Simulation summary

Ba3SrNb2O9 (space group P-3m1, no. 164) by DFT-r2SCAN => density 5.86 g/cm³, energy above competing phases 8 meV/atom, cohesive energy 6.27 eV/atom